DFT results

Ge2SSe, sheet
functional: DFT (PBEsol)
ionization potential: 4.38 eV

In [#220], (001)-oriented surface, 9.0 Å film
functional: r2SCAN+rVV10
remark: doubtful: it includes the strain energy of another functional's geometry
surface energy γ: 0.62 J m⁻²
experimental value: In (I4/mmm): mean surface energy 0.63 J/m² (generally measured just below the melting point)

Ni3Ga [Pm-3m], (111) surface, 8.1 Å film
functional: DFT (PBEsol)
surface energy γ: 1.92 J m⁻²

Sr2PbMgNb2O9 [P-3m1]
functional: DFT (PBE)
formation energy per atom: -2.64 eV atom⁻¹

HfN [#194], (10-10)-oriented surface, 10.8 Å film
functional: SevenNet-0 (machine-learned potential)
surface energy γ: 1.94 J m⁻²

NaH [#225]
functional: PET-OMAD-S (machine-learned potential)
bulk modulus K: 22 GPa
experimental value: bulk modulus 19 GPa (NaCl)

RhPd2, (0001) film, about 14 Å thick ({111} on the underlying cubic axes), with Ni for the outermost Pd
functional: DFT (PBE)
vacuum work function: 4.62 eV

GeSiCSn [#156], (11-20)-oriented surface, 7.4 Å film
functional: PBE+D3(BJ)
ionization potential: 4.50 eV